First-principles data

Crystal  Symmetry  Case  Functional  Remark  Result
bond scission of adsorbed POF3 that gives PF3* and O* on rhodium (100)  -  -  RPBE//rev-vdW-DF2  -  ETS − E(gas-phase reactant) 0.34 eV
non-crystalline In–Ga–Zn oxide with [In]:[Ga]:[Zn] = 1:1:4  -  Zn atom (bonded to 5 O at 1.91 to 2.19 Å), defect-free quenched configuration #6  LAK on r²SCAN geometries  such values missed their lab check; a learned potential made the glass; the sign means little, as η is near 1  ⁶⁷Zn quadrupolar coupling constant C_Q 22.6 MHz
MoP  P-6m2  Os migration by the interstitial mechanism  RPBE on r²SCAN geometries  not checked against measurements  in-plane migration barrier, (001) plane 1.27 eV; barrier to long-range 3D migration 1.60 eV; formation energy of the highest transition state for Os migration, referenced to bulk Os 7.64 eV
the gas-phase oxidative addition Ir(CH2CHCH2)(CO)3 + CH3CH2I → Ir(CH2CHCH2)(C2H5)I(CO)3  -  -  ωB97X-D3(BJ)  -  activation entropy at 298 K and 1 bar relative to the separated reactants on the singlet surface -168.0 J/(mol K); ZPE correction to the singlet barrier height measured from the isolated reactants -3.4 kJ/mol
ZrSiO4  I41/amd  La on Zr's site next to a vacancy of O, charge -2, spin 1/2, about Cs symmetry, nucleus: O with 1 Si at 1.62 Å, 1 Zr at 2.10 Å and 1 La at 2.47 Å, 5.19 Å from the atom with the most spin, mean of 2 alike  r²SCAN on HSE06 geometries  -  ¹⁷O CQ -3.59 MHz; net spin within the atom's Voronoi cell 0.018 electrons
beta-gallium oxide  -  H-Zr pair (H_{i}–Zr_{Ga}), charge 0, at a 6-fold site of Ga, Cs symmetry, local vibrational mode: the 3rd highest of 3  r2SCAN  -  Δω_harm (H→D at the defect) -312.4 1/cm; H/D wavenumber ratio in the harmonic approximation on deuteration of the defect 1.369
copper dialuminide  I4/mcm, tetragonal  Os-for-Al substitution  RPBE on r²SCAN geometries  not checked against measurements  Os impurity formation energy, referenced to bulk Os and bulk Al 0.82 eV
α-quartz silica  P3221, trigonal  Hf-F pair (Hf_{Si}–F_{O}), N↑ − N↓ equivalent to 0 μB at q = +1 and 1 μB at q = 0, higher-lying local minimum at q = 0  r2SCAN  it has rearranged away from the named sites; one charge is never the lowest (negative U); one vibration describes it poorly; from an extrapolated curve; such barriers missed their lab check, and real ones can be far lower  classical barrier to electron trapping by the defect in charge state +1, from configuration-coordinate curves 0.04 eV; Marcus barrier for electron capture in charge state +1 0.04 eV
first transition state in the aqueous cleavage of the Si-O bond of SiF3-OHf(OH)3 (a cluster model of a silicate of Hf) by water  -  3 further explicit waters, in pure water, associative path; at this point: Si-O forms and H transfer  B3LYP-D4/C-PCM  -  Si-O bond distance (bond to the leaving group) 1.582 angstrom; modulus of the imaginary frequency ωi 172 1/cm; length of the forming Si–O bond 2.247 angstrom; attack angle relative to the bond to the leaving group 85 °
silicon (100) (clean p(2×2) buckled-dimer starting surface, added fluorine coverage 13.5 nm⁻²)  -  one impact of a neutral 25 eV Ne atom, 0° incidence, line of flight 0.72 Å from F located 1.0 Å above the top and 1.81 Å from Si located 0.2 Å under the top, surface temperature 0 K, at the frame of greatest force on the projectile  RPBE on r²SCAN geometries  not checked against measurements; one trajectory, not a mean  system potential energy measured from that of the unperturbed target and the free projectile 9.72 eV
vacuum-separated Hf0.5Zr0.5O2 (111) slab containing 6 cation planes and constructed from the non-centrosymmetric orthorhombic structure (space group Pca2_1)  -  polar axis c, Hf and Zr in alternate planes, with 1 × (OH⁻ added on the positive face and H⁺ added on the negative face), doped with 2 La for Hf and 1 O vacancy per 45 Å² cell, dopants in the middle layers  LDA on r²SCAN+rVV10 geometries  not checked against measurements; the doped film is only metastable  ΔE_sol(La) (hex. La2O3 in, monoclinic HfO2 out) 0.147 eV per La
gas-phase dissociation Pt(C2Me2)(CO)2⁻ → Pt(CO)2⁻ + MeC≡CMe  -  C2Me2: 2-butyne  ωB97M-V//ωB97X-D3(BJ)  not checked against measurements; more diffuse functions might bind the anion more; the ion is at best metastable  dissociation energy at 0 K 0.39 eV
gaseous BH3(thf)  -  name: trihydrido(tetrahydrofuran)boron  binary-encounter-Bethe (BEB) theory on G0W0 levels//ωB97X-D3(BJ)  not checked against measurements  total electron-impact ionization cross section at 12 eV 0.349 Å²; total electron-impact ionization cross section at 15 eV 1.77 Å²; total electron-impact ionization cross section at 20 eV 5.06 Å²; total electron-impact ionization cross section at 30 eV 10.2 Å²; total electron-impact ionization cross section at 50 eV 14.4 Å²; total electron-impact ionization cross section at 70 eV 15.4 Å²
magnesium oxide  Fm-3m, cubic  Sc-Ga pair (Sc_{Mg}–Ga_{Mg}), charge -1, spin 1/2, about C2v symmetry, nucleus: Ga with 6 O at 2.19 to 2.44 Å, part of the defect, 2.71 Å from the atom with the most spin  PBEsol on HSE06 geometries  not a gapped ground state in this method; the isotropic part lacks core polarization  A_iso(⁶⁹Ga) -323 MHz; anisotropic part (A∥ − a_iso)/2 of the ⁶⁹Ga hyperfine interaction -8.64 MHz
the aqueous oxidation of the Si-H bond of SiH2(GeH3)-H (a cluster model of SiGe) by H2SO5  -  3 further explicit waters, etchant at 1 mol/L, its parts already together, one-step oxidation  PBE0-D3(BJ)/SMD//B3LYP-D4  this method missed its lab check; the change with temperature is unreliable; B3LYP-D4 and ωB97M-V disagree, so the saddle may be misplaced  per-bond log10 TST rate (rate in s⁻¹) for 1 M preassociated etchant at T = 80 °C -4.3; per-bond log10 TST rate (rate in s⁻¹) for 1 M preassociated etchant at T = 130 °C -3.1
zinc blende Si0.5Ge0.5  -  Ag-for-Si substitution, ordered-alloy cell, N↑ − N↓ equivalent to 2 μB with defect charge -1 and 1 μB with defect charge -2  r2SCAN  the spin is unsure; such barriers missed their lab check, and real ones can be far lower  classical barrier to electron trapping by the defect in charge state -1, from configuration-coordinate curves 0.00 eV; Marcus barrier for electron capture in charge state -1 0.00 eV; Marcus activation energy for hole capture by the defect in charge state -2 1.59 eV
Cr at the coincidence interface of Cu(111) with Ru(0001)  -  one solute atom per 0.72 nm², matched at 13:12 surface cells, rotated by 16.1°, Ru strained by -2.7% and -2.7%  r2SCAN  this method missed its lab check; an idealized interface, with no sites tried inside the Ru; the conductor would break within itself first  change in Griffith work of interfacial separation per solute atom (Rice-Wang, negative if embrittling), solute on the ruthenium fracture surface 0.31 eV; change in the Griffith work of interfacial separation due to the solute (solute on the Ru fracture surface) 0.07 J/m^2
bare Co(0001)  -  F atom (bonded to 3 Co of the surface) of adsorbed atomic F, coverage 1.19 per nm²  RPBE ΔSCF on r²SCAN+rVV10 geometries  its lab check passed, but had no case like this  F 1s binding energy (referenced to the Fermi level, calibrated to one measured line) 683.77 eV
single Sc atom on free-standing ML 1T-HfS2 with a top-bottom S vacancy pair at the shortest possible separation  -  landing site, 46 atoms in the sheet supercell  r²SCAN+rVV10  -  ε_HOMO relative to E_vac on the atom's side -4.38 eV; LUMO energy referenced to vacuum at the atom-bearing face -4.18 eV
interstitial O near the interface of amorphous Al2O3 on amorphous InGa3Zn2O8  -  0.8 Å into the amorphous InGa3Zn2O8 from interface 1, bonded to 1 O + 1 Zn at charge +1, bonded to 1 Al + 1 Ga + 1 Zn at charge -2  TASK  one site in one model; includes a wider rearrangement of the stack; the defect moves or rebonds away from this site; its depth differs with its charge; the same calculation in HSE06 missed its lab check  effective correlation energy U_eff at charge state 0 0.80 eV
Ru  Fm-3m  under a constant hydrostatic tension of 2 GPa, in shear on (111) along [11-2], other stresses relaxed, stress and strain counted from the hydrostatic state  r2SCAN  past the first instability in r2SCAN  lowest vibrational frequency of a small supercell strained 10.5% in shear (rigid translations removed, imaginary shown as negative) -1.33 THz; lowest vibrational frequency of a small supercell strained 14% in shear (rigid translations removed, imaginary shown as negative) -3.06 THz; lowest vibrational frequency of a small supercell strained 21% in shear (rigid translations removed, imaginary shown as negative) -5.22 THz
initially bare RuAl(110), after adsorbing 12.0 Cl per nm²  -  removal of one surface atom as Ru(g), 1.00 nm² cell  r²SCAN+rVV10  not checked against measurements; a rebuilt layer, which a real surface needn't reach; an upper bound; r2SCAN+rVV10's magnetism here may be an artefact  energy required for removal at the least strongly held site found, any ligands being taken from the surface 8.11 eV
an intermediate of the gas-phase reaction Ru(C2H5)Cp(CO)2 + Si(O)(OSiH3)2 → Ru(OSi(OSiH3)2(CH2CH3))Cp(CO)2  -  singlet, in which the incoming O or N is bound to a CO's carbon; second reactant: a molecular model of a silanone, which is an Si=O; surface modeled: silica  PBE0-D3(BJ)//ωB97X-D3(BJ)  not checked against measurements  ΔH_298 with respect to the isolated reactants -134.6 kJ/mol
o-Hf0.5Zr0.5O2(100)/a-SiO2 heterostructure  -  O vacancy (charge +2; 5.7 Å into the amorphous SiO2 from the interface; nearest its centre are Si at 1.6 Å, O at 1.7 Å and O at 2.1 Å) in a stack  PBEsol on HSE06 geometries  atoms' shifts narrowly missed their lab check; one small model of the interface; the alloy is an ordered stand-in; includes a wider rearrangement of the stack  defect-induced Si 2p XPS binding energy shift in the initial-state approximation for the one atom of the higher-valued of 2 types located 3.6 Å from the center of the defect 0.65 eV; defect-induced initial-state O 1s core-level shift for one atom 3.7 Å from the defect center 0.36 eV; defect-induced initial-state Si 2p core-level shift for one atom 3.8 Å from the defect center 0.42 eV